{"formula": "a-SiO2 slab with 4.1 surface OH per nm²", "case": "reaction C6H6O3P* + H* → PhPO3H2 at a full inhibitor layer of phenylphosphonic acid (bound by PhPO3H2 + OH* → PC6H6O3* + H2O; 3.4 per nm²), A = 1.45 nm² per cell", "xc": "transition-state theory on optB88-vdW//r2SCAN+rVV10", "remark": "r2SCAN+rVV10 missed its lab check on layers' densities and losses; one patch of a glass that a learned potential made; the slab has a lower form", "−kB d ln k_des/d(1/T) of the gaseous product at 250 °C [eV]": 1.55, "base-10 logarithm of the product desorption rate constant in s⁻¹ at 250 °C": 4.3}
{"formula": "clean W(110)", "case": "reaction [C4H9S]* + MoO2Br2 → Br* + [C4H9S]MoO2Br at a full inhibitor layer of butanethiol (bound by BuSH → C4H9S* + ½ H2; 6.1 per nm²), 10 Pa gas pressure, 1.48 nm² cell", "xc": "transition-state theory on rev-vdW-DF2//r2SCAN+rVV10", "remark": "not checked against measurements; from a constrained structure, not a true saddle; the adsorbed precursor is ionized, so this holds only at about one per cell; the separated products may be too high; the top may be a constrained point on the way into the layer; with estimated vibrations", "log10 of the net turnover frequency in s⁻¹ at 250 °C, neglecting competing reactions": -27.5, "log10 of the net turnover frequency in s⁻¹ at 400 °C, neglecting competing reactions": -21.6, "log10 of the net turnover frequency in s⁻¹ at 550 °C, neglecting competing reactions": -17.8}
{"formula": "TiN(111), with a full layer of O in the places of the next N, and H on one O in three", "case": "reaction Ru(PhEt)(Et-chd) → Ru(PhEt)* + Et-chd (with further changes of bonds; Ru(PhEt)(Et-chd) = (1-ethyl-1,4-cyclohexadiene)(ethylbenzene)ruthenium), 0.93 nm² cell", "xc": "r2SCAN+rVV10", "remark": "this method missed its lab check on barriers; from a constrained structure, not a true saddle", "apparent barrier (transition state vs. separated reactants) [eV]": -0.10}
{"formula": "amorphous HfO2 with 6.7 OH per nm², carrying the product of O-H* + Ru(PhEt)(Et-chd) → O-Ru(PhEt)(Et-chd·H)*", "case": "reaction Ru(PhEt)(Et-chd·H)* + H2 → Ru(Et-chd·H)(H2)* + PhEt (with further changes of bonds), 1.19 nm² cell, gas at 10 Pa", "xc": "transition-state theory on optB88-vdW//r2SCAN+rVV10", "remark": "not checked against measurements; a lower path may exist; one patch of a glass that a learned potential made; other bonds change too; the precursor's own reaction is doubtful; the saddle covers only part of the step; with estimated vibrations", "log10 of the net turnover frequency in s⁻¹ at 150 °C, neglecting competing reactions": -10.2, "log10 of the net turnover frequency in s⁻¹ at 250 °C, neglecting competing reactions": -7.7, "log10 of the net turnover frequency in s⁻¹ at 350 °C, neglecting competing reactions": -6.0, "log10 of the net turnover frequency in s⁻¹ at 450 °C, neglecting competing reactions": -4.7}
{"formula": "bare Cu(111)", "case": "reaction Ru(EtCp)2 → C14H17Ru* + H* (by C-H scission; Ru(EtCp)2 = bis(ethylcyclopentadienyl)ruthenium) at a full inhibitor layer of octylphosphonic acid (bound by OctPO3H2 → PC8H18O3* + ½ H2; 5.4 per nm²), 1.48 nm² cell", "xc": "rev-vdW-DF2//r2SCAN+rVV10", "remark": "not checked against measurements; a surface atom is drawn up, over an unknown barrier; from a constrained structure, not a true saddle; the inhibitors move aside, over an unknown barrier", "apparent barrier (transition state vs. separated reactants) [eV]": 6.53, "activation barrier relative to the adsorbed state [eV]": 6.95, "ETS(inhibited) − ETS(uninhibited), each at its best site [eV]": 6.19}
{"formula": "clean Ru(0001)", "case": "tris(acetylacetonato)ruthenium adsorbed on a full inhibitor layer of bis(dimethylamino)dimethylsilane (bound by SiMe2(NMe2)2 → SiC6H17N2* + ½ H2; 1.9 per nm²), less one molecule per cell,, A = 1.57 nm² per cell", "xc": "r2SCAN+rVV10", "remark": "not checked against measurements; it binds more strongly between the inhibitors", "energy change on adsorption of the intact molecule (negative if bound) [eV]": -1.33}
{"formula": "disordered RuO2 on Ru(0001) with an OH density of 3.8 nm⁻² (ruthenium native-oxide model)", "case": "reaction MoCl5 → MoCl4* + Cl* at a full inhibitor layer of acetylacetone (enol) (bound by Hacac + OH* → C5H7O2* + H2O; 2.5 per nm²), 10 Pa gas pressure, 1.57 nm² cell", "xc": "transition-state theory on rev-vdW-DF2//r2SCAN+rVV10", "remark": "not checked against measurements; its electronic state is in doubt; one patch of a glass that a learned potential made; with estimated vibrations", "Arrhenius activation energy of the reaction from the adsorbed state at 400 °C [eV]": 0.74, "decadic logarithm of the rate coefficient in s⁻¹ for reaction out of the adsorbed state at 400 °C": 7.7, "log kb (base 10, backward reaction, s⁻¹) at 400 °C": 5.0, "log10(forward TOF / s⁻¹) at 400 °C, without the back reaction": 3.8}
{"formula": "a-Si3N4 with an areal density of 4.3 per nm² for NH2 and 4.3 per nm² for NH", "case": "tetrakis(dimethylamido)hafnium adsorbed on a full inhibitor layer of octylphosphonic acid (bound by OctPO3H2 + NH2* → PC8H18O3* + NH3; 4.3 per nm²), less one molecule per cell,, A = 1.16 nm² per cell", "xc": "rev-vdW-DF2//r2SCAN+rVV10", "remark": "not checked against measurements; one patch of a glass that a learned potential made; the reference layer relaxed to a lower form; the slab has a lower form", "energy change on adsorption of the intact molecule (negative if bound) [eV]": -0.60}